Computed values

Q: What does MACE-MPA-0 (machine-learned potential) give for Ge2O6Sn (C222) (at 2.5 GPa)?
A: The atomic volume is 18 Å³ per atom.